GW (G0W0 from r²SCAN) predicts that alpha-AgVO3 has a calculated band gap of 3.30 eV. DFT (r2SCAN) gives tetragonal Sr4Au (No. 87) a field gradient Vzz (Sr) of 2.30 ×10²¹ V/m², a field gradient's asymmetry (Sr) of 0.78, a quadrupole coupling size (Sr) of 17.0 MHz and a highest NQR line (Sr) of 2.68 MHz. DFT (r2SCAN) predicts that orthorhombic YMg5Au2 (No. 71) has a formation energy of -0.46 eV/atom. DFT (r2SCAN) predicts that cubic AgZr2S4 (No. 227) has an electrons per atom (filled shells, Ag 4d) of 9.8, a band centre from the Fermi level (filled shells, Ag 4d) of -4.64 eV, an electrons per atom (filled shells, Zr 4d) of 2.7, an electrons per atom (filled shells, S 3p) of 4.7 and a band centre from the Fermi level (filled shells, S 3p) of -4.41 eV.